PBEsol on r2SCAN+rVV10 geometries gives wurtzite-phase bulk Zn0.67Mg0.33O (ordered alloy with zigzag chains of the rarer cation, stress-free) (remark: not checked against measurements) an optical permittivity normal to (0001) of 4.1.
PBEsol on r2SCAN+rVV10 geometries predicts that wurtzite-phase bulk Al0.67Sc0.33N (ordered alloy with zigzag chains of the rarer cation, stress-free) (remark: not checked against measurements) has an optical permittivity normal to (0001) of 5.7.